Calculated properties

[r²SCAN] Cl substituting for Al at the Σ3 (112)[1-10] symmetric tilt grain boundary in RhAl with the CsCl structure, one solute per 0.87 nm² of boundary area (remark: not checked against measurements): segregation energy at the most stable site, relative to a substitutional site in bulk RhAl (negative = favorable segregation) = -0.91 eV